First-principles data

With r2SCAN meta-GGA, we obtain for AgTaWMo in Pmmm (remark: without LO-TO splitting) a highest optical phonon frequency at Γ of 245 cm⁻¹.
Calculations on LaHgHfAs₃ in P2₁/m with r2SCAN+D3(BJ) yield an average volume per atom of 23 Å³ per atom.
Calculations on Ca3NbN3 in Cmcm with r2SCAN meta-GGA (remark: doubtful) yield an electron effective mass of 0.79 m0.
With DFT (PBEsol), we obtain for Ca₂PdO₄ in Cmmm a bulk modulus B0 of 103 GPa.
With r2SCAN+SOC, we obtain for LaGe₅ in Immm (under biaxial strain of +2.25% in the (100) plane) an average volume per atom of 22 Å³ per atom.
With r2SCAN meta-GGA, we obtain for ZnInGaTeS₃ in P1 a ΔEf of -0.7 eV per atom.
With HISS, we obtain for Li₇TaO₆ in R3 (under biaxial strain of +1.2% in the (0001) plane) a calculated Eg (direct) of 7.155 eV.
Calculations on α-TiPt (uniaxially strained by +4.5% along [001], zero transverse strain) with DFT (PBEsol) yield a near-Fermi-level density of states (DOS, window half-width ≈ 0.2 eV) of 0.962 states/eV per atom, an avg. Fermi velocity vF of 3.465 10⁵ m/s, an E(ε) − E(0) of 29.62 meV/atom and a uniaxial tensile stress (negative in compression) of 12.98 GPa.
Calculations on Sc2Te in P-3m1 with r2SCAN meta-GGA yield an average volume per atom of 27 Å³ per atom.
With PET-OMAD-S (machine-learned potential), we obtain for Sc₂SiGe in Amm2 a bulk modulus B0 of 98 GPa.
Calculations on MnBeZn₂O₄ in I4̄2m with r2SCAN meta-GGA yield a magnetic moment per atom of 0.6 μB/atom.
With PET-OMat-S (machine-learned potential), we obtain for CaYPt2 in P4/mmm (remark: without LO-TO splitting) a highest optical phonon frequency at Γ of 222 cm⁻¹.
With r2SCAN+D3(BJ), we obtain for SbP₅ in Cm (remark: doubtful: two programs disagree under rev-vdW-DF2) an electron effective mass of 0.42 m0.
With r2SCAN meta-GGA, we obtain for AuAsTe₄ in C2/m (P = 1.5 GPa) a calculated electronic band gap of 0.0 eV.
Calculations on Ba₆HfO₈ in Fm3̄m (P = 4 GPa) with AK13 yield a mean clamped-ion dielectric constant of 3.478, an isotropically averaged refractive index n(λ → ∞) of 1.865 and a signed birefringence (nε − nω) of 0.000.
With HSE06 hybrid DFT, we obtain for Ca₃MnCuO₅ in Imm2 a calculated electronic band gap of 0.0 eV.
Calculations on Cs₂LiGaF₆ in Fm3̄m with rev-vdW-DF2 yield a calculated Eg (direct) of 5.794 eV.
With HSE06 hybrid DFT, we obtain for Ag2CaSnSe4 in I-42m a calculated electronic band gap of 1.6 eV.
With DD-PBE0, we obtain for Cs3RbTeHI in I4mm a calculated electronic band gap of 3.8 eV.
Calculations on ZrS2Br2 in C2/m with vdW-DF-C09 yield an average volume per atom of 25 Å³ per atom.
With PBEsol on HSE06 bands+SOC, we obtain for α-AgAlO₂ an orientation-averaged electron mobility at room temperature of 102.7 cm²/(V s), an in-plane (basal) electron mobility at room temperature of 61.37 cm²/(V s) and a 300 K electron mobility along the crystallographic c-axis of 185.4 cm²/(V s).
With DFT-LDA, we obtain for face-centered cubic Ru a near-Fermi-level density of states (DOS, window half-width ≈ 0.2 eV) of 1.010 states/eV per atom, an avg. Fermi velocity vF of 7.194 10⁵ m/s and an energy with respect to the hexagonal close-packed structure of 118.7 meV/atom.
Calculations on TiTe₂ in P6₃mc (under biaxial strain of +4.5% in the (0001) plane) with rVV10 (remark: without LO-TO splitting) yield a highest optical phonon frequency at Γ of 230 cm⁻¹.
With WC, we obtain for Be₃ZnS₂Se₂ in R3m a calculated Eg (direct) of 2.579 eV.